Calculated properties

Within DFT (r2SCAN), Th2GeN2Se2 (R-3m) is found to have a volume per atom of 21.1 Å3/atom.